Calculated properties

Formula & Symmetry & Case & Method & Remark & Result \\
\hline
Ta-site La in amorphous Ta$_4$N & - & site-averaged & PBEsol on r2SCAN geometries & not checked against measurements; a learned potential made the glass; only 1 site gave a value; sites were chosen for an easy hop of the host's atom & binding energy to a neighbouring Ta vacancy (positive if they attract) -0.10 eV; barrier to hop into a neighbouring Ta vacancy 0.11 eV; activation energy of the vacancy hop relative to Ta's own (barrier difference less binding) -1.26 eV \\
decomposition of surface-bound OCHCC(O)O to surface-bound CHCC(O)O and oxygen adatom on Ir(100) & - & - & r2SCAN+rVV10//rev-vdW-DF2 & not checked against measurements & reaction energy (each species adsorbed separately) 0.35 eV \\
sapphire (Al$_2$O$_3$) & - & substitutional germanium impurity at the aluminum site adjacent to a substitutional silicon impurity at the aluminum site, charge -2, C3 symmetry, local vibrational mode: the 2nd highest of 2 & RPBE at r2SCAN's lattice & its lab check passed, but had no case like this; may lie within the host's longitudinal optical band & harmonic wavenumber 892 cm-1 \\
amorphous Ga-Zn oxide (Ga:Zn = 5:1) & - & Zn atom (with a share of the trapped electrons; neighbours O at 1.95, 2.08 and 2.39 Å; nearest metal Ga at 2.36 Å; 2.25 Å from the defect) at interstitial H (charge -1; as a hydroxyl; nearest metals Zn at 2.2 Å, Ga at 2.6 Å, Ga at 2.7 Å, Ga at 2.8 Å and Ga at 2.9 Å) & LAK ΔSCF on r2SCAN geometries & not checked against measurements; a learned potential made the glass; metals trap two of the electrons; includes a lasting rearrangement of the glass; without the cell's charged background, about 0.2 eV higher per unit of positive charge & core-level Zn 2p binding-energy shift (relative to its element's mean in the defect-free film) 0.26 eV \\
CHOH adsorbed on the Ru(0001) surface with 1.3 preadsorbed Cp ligands per nm² & - & periodic surface cell of 1.59 square nanometres & rev-vdW-DF2 & an adsorbed state may be short-lived & net Bader charge on the adsorbate -0.45 e; work function change on adsorption -0.14 eV; highest harmonic wavenumber of the adsorbate 3487 cm-1 \\
a-GaZnO (Ga:Zn = 1:2) & - & O atom (bonded to 1 Ga and 3 Zn at 1.92 to 2.01 Å), pristine, quenched model 7 & DFT (r2SCAN) & such values missed their lab check; a learned potential made the glass & quadrupole coupling C_Q of ¹⁷O 1.94 MHz; field-gradient asymmetry η 0.80 \\
wurtzite ZnO & P6$_3$mc, No. 186 & substitutional gallium impurity at the zinc site adjacent to an oxygen vacancy defect, total magnetic moment 0 μB for q = +3 and 1 μB for q = +2, metastable configuration at q = +2 & HISS & one charge is never the lowest (negative U); the pair isn't bound at some charges; this method missed its lab check & transition level above valence band (+3/+2) 2.46 eV; transition level below conduction band (+3/+2) 1.00 eV \\
Cu(NH$_3$)$_2$(H$_2$O)$_4$³⁺ (aq) & - & triplet state, octahedral geometry & B3LYP-D4/C-PCM with no outer waters & - & O-H bond length of the most positive H 0.976 Å; zero-point energy 474.4 kJ/mol; coordination number of Cu 6 \\
Co(0001) surface, no adsorbates or surface termination groups & - & reaction GeH4 → GeH3* + H* (dissociative adsorption), 0.84 nm² simulation cell & RPBE//r2SCAN+rVV10 & not checked against measurements & reaction energy (from the separated reactants to the product) -1.03 eV \\
monoclinic HfO$_2$ & - & substitutional niobium impurity at the hafnium site adjacent to hydrogen in an interstitial position, charge -1, spin 1/2, about C1 symmetry, nucleus: Hf with 7 O at 2.01 to 2.27 Å, 3.9 Å from the atom with the most spin & DD-PBE0 on HSE06 geometries & hardly checked against measurements for such a metal; the isotropic part lacks core polarization & isotropic ¹⁷⁷Hf hyperfine coupling a 5.94 MHz; axial ¹⁷⁷Hf hyperfine coupling b (A∥ = a + 2b) 0.38 MHz \\
AlFI$_2$(ads) → AlI$_2$(ads) + F(ads) on Al-terminated NiAl(100) & - & - & harmonic transition-state theory on RPBE//rev-vdW-DF2 & - & log10 of the forward rate constant in s⁻¹ (200 °C) 8.8; log10 of the forward rate constant in s⁻¹ (300 °C) 9.5; log10 of the forward rate constant in s⁻¹ (400 °C) 9.9; log10 of the reaction probability per collision from the gas (300 °C) 0.0 \\
HfO$_2$:S in the polar Pca21 orthorhombic phase, 6.25% anion-site substitution & - & stress-free Hf$_{32}$O$_{60}$S$_4$ supercell, lowest-barrier unconstrained polarization reversal pathway found in 32 f.u. & r2SCAN+rVV10 & not checked against measurements & switching barrier 30.1 meV per formula unit \\
amorphous mixed oxide of indium, gallium and zinc in the atomic proportions 3:2:1 & - & O atom (of a hydroxyl; neighbours Ga at 1.93 Å (which has 4 O), In at 2.33 Å (6 O), In at 2.60 Å (6 O); H at 0.973 Å; 0.97 Å from the defect) at interstitial H (charge +1; as a hydroxyl; nearest metals Ga at 2.4 Å, Zn at 2.7 Å, In at 2.7 Å, Ga at 2.8 Å and In at 3.2 Å) & HSE06 on r2SCAN geometries & such values missed their lab check; a learned potential made the glass & quadrupole coupling C_Q of ¹⁷O -5.96 MHz; field-gradient asymmetry η 0.79 \\
a-Al$_2$O$_3$-coated a-InGa$_3$Zn$_2$O$_8$ & - & added O atom (bonded to 1 Ga at 1.89 Å, 1 Zn at 2.02 Å and 2 In at 2.20 to 2.36 Å; 6.4 Å into the amorphous InGa3Zn2O8 from the interface) at interstitial O (charge 0; 6.4 Å into the amorphous InGa3Zn2O8 from the interface) in a stack & HSE06 ΔSCF & atoms' shifts narrowly missed their lab check; one small model of the interface; includes a wider rearrangement of the stack; atoms move off their sites & core-level O 1s binding-energy shift (relative to the mean line inside the amorphous InGa3Zn2O8 without the defect) -0.09 eV \\
Ag interstitial in a-LaAlO$_3$ & - & charge q = +1, average of all cells & RPA on r2SCAN's orbitals & not checked against measurements; a learned potential made the glass; from 1 of 2 cells & change from r2SCAN in the barrier to migrate 10 Å from its lowest site 0.03 eV \\
amorphous mixed oxide of indium, gallium and zinc in the atomic proportions 1:3:6 & - & O atom (bonded to 1 Ga and 2 Zn; 2.62 Å from the defect) at an O vacancy with one H 4.2 Å away (charge -1; as H on metal; the missing O was bonded to 1 Ga and 3 Zn; the metals nearest to the vacant site are Zn at 1.4 Å, Zn at 1.4 Å, Zn at 1.6 Å, Zn at 3.4 Å and Zn at 3.4 Å) & HSE06 on r2SCAN geometries & such values missed their lab check; a learned potential made the glass; metals trap two of the electrons, and in HSE06 such forms are almost never as stable as charge +1 & quadrupole coupling C_Q of ¹⁷O 5.00 MHz \\